| formula | system | theory | remark | E_a,reverse relative to an intermediate [eV] |
|---|---|---|---|---|
| α-quartz SiO₂(0001) with a geminal silanol density of 9.7 × 10^14 OH/cm² | etch step (*O)SiF3 + HF(g) + HF(g) → *OH + HF(g) + SiF4(g) (HF breaking the last Si-O back bond, with a second HF as the proton's relay; once the site has reacted with 1 HF), lateral cell area of 1.44 nm² | r2SCAN+rVV10 | this method missed its lab check on barriers; a higher saddle may lie on the way; other bonds change too; the saddle covers only a later part of the step; the saddle covers only part of the step | 0.54 |